DFT results

H4 Na2 Pd1 in P4/mmm, no. 123 by DD-r2SCANH with spin-orbit coupling => computed E_gap 2.08 eV